Simulation summary

transition-state theory on r2SCAN+rVV10 predicts that the reaction MoCl5 → MoCl4* + Cl* at a full inhibitor layer of (dimethylamino)trimethylsilane (bound by SiMe3(NMe2) → SiC5H14N* + ½ H2; 1.9 per nm²), less one molecule per cell, on bare (0001) face of ruthenium (1.57 nm² cell, gas at 10 Pa) (remark: not checked against measurements; other bonds change too; with estimated vibrations) has a log10 of the reverse rate constant in s⁻¹ at 400 °C of 6.4.
transition-state theory on optB88-vdW//r2SCAN+rVV10 gives the reaction RuO4 → RuO3* + O* at a full inhibitor layer of butylphosphonic acid (bound by BuPO3H2 → PC4H10O3* + ½ H2; 5.6 per nm²), less one molecule per cell, on pristine TiN(100) (1.78 nm² cell, gas at 10 Pa) (remark: not checked against measurements; a surface atom is drawn up, over an unknown barrier; from a constrained structure, not a true saddle; its electronic state is in doubt; with estimated vibrations) a log10 of the reverse rate constant in s⁻¹ at 250 °C of 5.5 and a log10 of the fraction of impinging molecules that react at 250 °C of 0.0.
transition-state theory on rev-vdW-DF2//r2SCAN+rVV10 predicts that the reaction HfCp(NMe2)3 → C11H22HfN3* + H* (by C-H scission; HfCp(NMe2)3 = (cyclopentadienyl)tris(dimethylamido)hafnium) at a full inhibitor layer of trimethoxy(propyl)silane (bound by Si(nPr)(OMe)3 → SiC5H13O2* + CH2O* + ½ H2; 2.0 per nm²) on bare W(110) (1.48 nm² cell, gas at 10 Pa) (remark: not checked against measurements; a product has no bond to the surface, and might desorb; the inhibitors move aside, over an unknown barrier; with estimated vibrations) has a log10 of the reverse rate constant in s⁻¹ at 250 °C of 4.8.
transition-state theory on optB88-vdW//r2SCAN+rVV10 predicts that the reaction MoO2Cl2 → MoOCl2* + O* at a full inhibitor layer of aniline (bound by aniline → C6H6N* + ½ H2; 2.6 per nm²) on bare (110) face of molybdenum (1.54 nm² cell, gas at 10 Pa) (remark: not checked against measurements; the inhibitors move aside, over an unknown barrier; with estimated vibrations) has a log10 of the reverse rate constant in s⁻¹ at 400 °C of 11.9.